First-principles data

Au8Ba3Pt7 (Cmmm) by r²SCAN => electronic DOS g(EF) 0.33 per eV per atom
Bi2C4KSe (P2/m) by r2SCAN+rVV10 => electronic DOS g(EF) 0.09 per eV per atom